Calculated properties

## unpassivated (110) face of rutile-structured TiO₂, ordered monolayer of the carboxylic acid C8H8O2 (R-COOH → RCOO* + H*, R = benzyl, H* on a surface anion), 3.49 molecules/nm², 2 per cell
r²SCAN+rVV10 on rev-vdW-DF2 geometries results
remark: this kind of calculation missed its lab check; sensitive to the slab's thickness; such changes were mostly too negative
work function shift relative to the uncoated surface, from the vacuum potential step in the absence of band bending: -1.01 eV

## unmodified RuAl (110) surface, ordered monolayer of the sulfonic acid C6H6O3S (R-SO3H → RSO3* + ½ H2, R = phenyl), 3.99 molecules/nm², 2 per cell
optB88-vdW on rev-vdW-DF2 geometries results
remark: this kind of calculation missed its lab check; r2SCAN+rVV10's magnetism here may be an artefact; such changes were mostly too negative; noisy by about 0.05 eV
overlayer-induced change in work function ΔW: -2.44 eV

## bare AlN(10-10), ordered monolayer of the phosphonic acid C11H25O4P (R-PO(OH)2 → RPO3H* + H*, R = 11-hydroxyundecyl, H* on a surface anion), 3.24 molecules per nm², 1 per cell
optB88-vdW on rev-vdW-DF2 geometries results
remark: this kind of calculation missed its lab check; such changes were mostly too negative; protons moved, so the layer isn't quite the equation's product
work function shift relative to the uncoated surface, from the vacuum potential step in the absence of band bending: 1.26 eV

## clean nickel (111) surface, ordered monolayer of the thiol C11H24S (R-SH → RS* + ½ H2, R = undecyl), 5.5 molecules/nm², 2 per cell
optB88-vdW on rev-vdW-DF2 geometries results
remark: this kind of calculation missed its lab check; such changes were mostly too negative; noisy by about 0.05 eV
overlayer-induced change in work function ΔW: -1.84 eV